Simulation summary

1. rhombohedral Zn3NiSc2 (R-3m, no. 166): PBEsol+DMFT highest long-lived on-site d-electron moment in the paramagnetic (PM) phase 0.055 Bohr magnetons, max. d-shell μ_inst 0.971 Bohr magnetons, ratio of the quasiparticle effective mass to the band mass 1.067
2. tetragonal AgAuZr2 (I4/mmm, no. 139): LDA density of states N(E) averaged over approximately E_F ± 0.2 eV 0.951 states/eV per atom, Fermi velocity averaged over the Fermi surface 5.365 10⁵ m/s
3. BaMoBiO6 (P312): GGA-PBEsol (remark: without LO-TO splitting) ω_max(Γ) 693 cm^-1
4. YMn2Ga2C (P4/mmm): GGA-PBEsol (remark: without LO-TO splitting) ω_max(Γ) 609 cm^-1
5. tetragonal zinc(II) selenide (I4/m, no. 87): HSE12 theoretical E_g 2.7 eV; vs experiment: ZnSe (F-43m): band gap = 2.7 eV (bulk)
6. monoclinic At2Br (C2, no. 5): LDA ΔH_f -0.4 eV atom⁻¹
7. trigonal CaSrNCl (P-3m1, no. 164): r2SCAN+rVV10+SOC ΔH_f -1.8 eV atom⁻¹
8. Al3AsSb2 (P-4m2): GGA-PBEsol (remark: doubtful) direction-averaged optical dielectric constant 11.44, lattice thermal conductivity at 300 K, averaged over x, y and z 25.23 W/m·K, lattice thermal conductivity perpendicular to the c axis at 300 K 28.25 W/m·K, c-axis lattice thermal conductivity at 300 K 19.19 W/m·K, average κ_L at 300 K (isotopically pure) 25.61 W/m·K, polarization-averaged long-wavelength refractive index 3.382